Simulation summary

According to PET-MAD-S 1.6 (machine-learned potential), HfTi3O8 in Immm has a volume of 10.9 Å³ per atom.

According to PBEsol+DMFT, CrB-type VB has a largest lasting moment of a d shell in the paramagnet of 0.071 μB, a largest instantaneous moment of a d shell of 1.764 μB and a mass enhancement of the quasiparticles of 1.178.

According to HSE03, HfNbTe4 in P-3m1 has a computed band gap of 0.00 eV.

At the DFT (PBEsol) level, SrNi4O8 in R-3m shows a net moment of 0.15 μB per atom.

At the DFT (PBEsol) level, AlLuO3 in R-3c shows a hole mass (harmonic mean over directions) of 0.950 m_e.

According to optPBE-vdW, BiSbO4 in Cmmm has a mean electron mass of 0.38 electron masses.

According to DFT (PBEsol), SrZnF4 in Cmcm has a mean electron mass of 0.51 electron masses.

At the SevenNet-0 (machine-learned potential) level, AuRhS2 in P6_3/mmc shows an energy of formation of -0.35 eV per atom.

According to PET-OMat-S (machine-learned potential), V5Ru4Ir in P4/mmm has a bulk modulus of 234 GPa.

At the HSE06 hybrid DFT level, Cs2SeS2 in Cmc2_1 (-3% uniaxial strain along [001]) shows a computed smallest direct gap of 2.248 eV and a hole mass (harmonic mean over directions) of 3.767 m_e.

At the DFT (PBEsol) level, a two-dimensional crystal of TiSn2Se6 (+2% biaxial strain in its plane) shows a density of states within about 0.2 eV of the Fermi level of 0.239 states/eV per atom, an energy relative to the unstrained cell of 7.104 meV/atom and a mean in-plane stress, positive in tension of 1.373 N/m.

According to r2SCAN meta-GGA, Sc2CrPt9 in P4/mmm has a density of states within about 0.4 eV of the Fermi level of 0.808 states/eV per atom, a spin polarisation near the Fermi level of 26.72 % and a largest spin moment on one atom of 3.352 μB.